| Formula | System | Method | Remark | Result |
|---|---|---|---|---|
| gaseous SiH(SiH3)2 | name: hydridobis(silyl)silicon | CCSD(T)//ωB97X-D3(BJ) | not checked against measurements | vertical ionization energy 8.00 eV; vertical electron affinity 1.47 eV; adiabatic electron affinity 2.17 eV; anion vertical detachment energy 2.93 eV |
| gas-phase dissociative ionization e⁻ + Mo(NtBu)2(NH2) → Mo(NtBu)2⁺ + NH2 + 2 e⁻ | - | PBE0-D3(BJ)//ωB97X-D3(BJ) | not checked against measurements | thermochemical threshold energy at 0 K 10.12 eV |
| CH3CCHCCH* + O* → CH2CCHCCH* + OH* on Mo(321) | - | optB88-vdW//rev-vdW-DF2 | not checked against measurements | reaction energy (each species adsorbed separately) 0.60 eV |
| β-Ga2O3(010), hydroxylated, terminal OH 5.8 nm⁻², bridging OH 5.8 nm⁻² | reaction O-H* + ZnMe2 → O-ZnMe* + CH4 (first ligand exchange), 1.37 nm² cell | ωB97M-V//r²SCAN+rVV10 | r2SCAN+rVV10 missed its lab check on barriers | activation barrier (from the adsorbed state) 0.45 eV; transition-state energy (relative to the separated reactants) -0.30 eV; reverse barrier (from the adsorbed products) 1.83 eV; overall barrier (largest rise from any state to a later one, desorption included) 0.45 eV |